DFT results

formula  symmetry  theory  cell volume per atom [Å³/atom]
Sn2Ge5Se5Te2  Imm2  PET-MAD-S 1.6 (machine-learned potential)  26.1
In2Al3Ga3Te4S4  Cm  r2SCAN+D3(BJ)  27.0
Cs2IBr3  Cm  CAM-B3LYP  53.3
zirconium trisulphide  P21/m  rVV10  21.4
Mg3CdCu6Ga2  P3m1  r2SCAN  14.6
AgCu2Al3In  Amm2  PBEsol  15.8
PoS2  Fm-3m  PET-MAD-S 1.6 (machine-learned potential)  24.1
Nb8Mn  I4/mmm  PBEsol  16.7
PdZrSb2  P4/nmm  r2SCAN  21.3
Zr8Cr2FePt  C222  MACE-MPA-0 (machine-learned potential)  19.7
TiMoAlC  P63mc  PET-OMAD-S (machine-learned potential)  13.2
AlB2As3  I-4m2  PBEsol  16.4
NaCu4Se3S  P3m1  PET-OMat-S (machine-learned potential)  19.1
NbV2W9  Immm  PBEsol  15.4
BaZn2O3  Immm  HSE06  13.4
plutonium(III) bromide  Cmcm  optPBE-vdW  30.8